Computed values

When a Ga atom (bonded to 4 O; 3.10 Å from the defect) at an O vacancy holding one H (charge +1; as H on metal; the missing O was bonded to 3 Ga; nearest metals Ga at 1.8 Å, Ga at 2.1 Å, Ga at 2.9 Å, Ga at 3.1 Å and Ga at 3.7 Å) in amorphous Ga-Zn oxide (Ga:Zn = 5:1) is calculated with r2SCAN meta-GGA (remark: such values missed their lab check; a learned potential made the glass; includes a lasting rearrangement of the glass), the quadrupole interaction constant C_Q of the ⁷¹Ga nucleus is 14.3 MHz and the quadrupole asymmetry parameter η is 0.56.

We ran HSE06 on r2SCAN geometries on a Ga atom (bonded to 4 O; 3.21 Å from the defect) at interstitial H (charge -1; as H on metal; nearest metals Ga at 1.6 Å, Ga at 1.7 Å, Ga at 2.7 Å, Ga at 3.1 Å and Ga at 3.1 Å) in amorphous In-Ga oxide (In:Ga = 1:5) (remark: such values missed their lab check; a learned potential made the glass; usually not the lowest form at this charge) and found that its quadrupole interaction constant C_Q of the ⁷¹Ga nucleus is 14.2 MHz.

When a Ga atom (bonded to 5 O; 3.25 Å from the defect) at interstitial H (charge +1; as a hydroxyl; nearest metals Zn at 2.5 Å, Ga at 2.6 Å, In at 2.6 Å, Ga at 2.8 Å and Ga at 2.8 Å) in In-Ga-Zn oxide (amorphous, 1:4:1 metal atomic ratio) is calculated with HSE06 on r2SCAN geometries (remark: such values missed their lab check; a learned potential made the glass; includes a lasting rearrangement of the glass), the quadrupole interaction constant C_Q of the ⁷¹Ga nucleus is -38.4 MHz.

When a Ga atom (bonded to 4 O at 1.82 to 1.91 Å) in amorphous Ga-Zn-O with Ga:Zn = 2:1 (non-defective cell, melt-quench realization 3) is calculated with r2SCAN meta-GGA (remark: such values missed their lab check; a learned potential made the glass), the quadrupole interaction constant C_Q of the ⁷¹Ga nucleus is 23.9 MHz and the quadrupole asymmetry parameter η is 0.71.